Calculated properties

transition-state theory on rev-vdW-DF2//r²SCAN+rVV10 predicts that the reaction OH* + triazole → C2H2N3* + H2O (triazole = 1,2,4-triazole) on non-crystalline HfO<sub>2</sub> with 6.7 surface OH groups per square nanometer (1.19 nm² surface unit cell, gas-phase pressure of 10 Pa) (remark: not checked against measurements; one patch of a glass that a learned potential made) has a Arrhenius activation energy of desorption of the gaseous product (250 °C) of 0.53 eV and a log10 of the rate constant of desorption of the gaseous product in s⁻¹ (250 °C) of 12.1.
transition-state theory on ωB97M-V//r²SCAN+rVV10 gives the reaction OH* + triazole → C2H2N3* + H2O (triazole = 1,2,4-triazole) on non-crystalline SiO<sub>2</sub> with 4.1 surface OH groups per square nanometer (1.45 nm² surface unit cell, gas-phase pressure of 10 Pa) (remark: not checked against measurements; one patch of a glass that a learned potential made; the slab has a lower form) a Arrhenius activation energy of desorption of the gaseous product (250 °C) of 0.57 eV and a log10 of the rate constant of desorption of the gaseous product in s⁻¹ (250 °C) of 9.8.
transition-state theory on rev-vdW-DF2//r²SCAN+rVV10 predicts that the reaction F* + aniline → NHPh* + HF on Al<sub>2</sub>O<sub>3</sub> (amorphous, 7.2 surface F per nm²) (1.11 nm² surface unit cell, gas-phase pressure of 10 Pa) (remark: not checked against measurements; one patch of a glass that a learned potential made; the slab has a lower form) has a Arrhenius activation energy of desorption of the gaseous product (250 °C) of 0.29 eV and a log10 of the rate constant of desorption of the gaseous product in s⁻¹ (250 °C) of 12.4.
transition-state theory on optB88-vdW//r²SCAN+rVV10 predicts that the reaction Ru(dmbd)(CO)3 → Ru(dmbd)(CO)2* + CO (Ru(dmbd)(CO)3 = tricarbonyl(2,3-dimethylbutadiene)ruthenium) on β-phase Si<sub>3</sub>N<sub>4</sub>(0001) covered by 6.0 OH and 6.0 NH per nm² (1.50 nm² surface unit cell, gas-phase pressure of 10 Pa) (remark: not checked against measurements; the slab has a lower form; with estimated vibrations) has a Arrhenius activation energy of desorption of the gaseous product (250 °C) of 0.15 eV and a log10 of the rate constant of desorption of the gaseous product in s⁻¹ (250 °C) of 11.7.